Calculated properties

With DFT (r2SCAN), we obtain for NaCoS2 (P-1) a calculated smallest valence-to-conduction band separation at the same k-point of 0.27 eV.
With DFT (PBE), we obtain for BeF2 (Imm2) a calculated smallest valence-to-conduction band separation at the same k-point of 8.11 eV.
Calculations on KCuZr(CN2)3 (P63) with r²SCANh yield a calculated smallest valence-to-conduction band separation at the same k-point of 2.50 eV, a density of 3.07 g/cm³ and a decomposition energy (negative if stable) of 65 meV per atom.
Calculations on Li3ZnAlS4 (P1) with r²SCANh yield a calculated smallest valence-to-conduction band separation at the same k-point of 4.73 eV and a density of 2.39 g/cm³.
Calculations on TlNi3CoO8 (R-3m) with hybrid DFT (HSE06) yield a calculated smallest valence-to-conduction band separation at the same k-point of 2.41 eV.
Calculations on Ac2ThO4I2 (I4/mmm) with hybrid DFT (HSE06) yield a calculated smallest valence-to-conduction band separation at the same k-point of 4.93 eV.
With DFT (PBE), we obtain for Cs2AgTaS4 (Fddd) a calculated smallest valence-to-conduction band separation at the same k-point of 2.47 eV.
Calculations on Rb3TlF6 (I4/mmm) with hybrid DFT (HSE06) yield a calculated smallest valence-to-conduction band separation at the same k-point of 5.87 eV.
With r²SCAN+U, we obtain for CsFeSi2O6 (P1) a calculated smallest valence-to-conduction band separation at the same k-point of 3.48 eV.
Calculations on PdSO4 (Im-3m) with DFT (r2SCAN) yield a calculated smallest valence-to-conduction band separation at the same k-point of 0.65 eV.
Calculations on Pb2InTaO6 (Fm-3m) with hybrid DFT (HSE06) yield a calculated smallest valence-to-conduction band separation at the same k-point of 3.74 eV.
With hybrid DFT (HSE06), we obtain for IrTeI (P3m1) a calculated smallest valence-to-conduction band separation at the same k-point of 1.79 eV and a calculated Eg^SOC of 1.26 eV.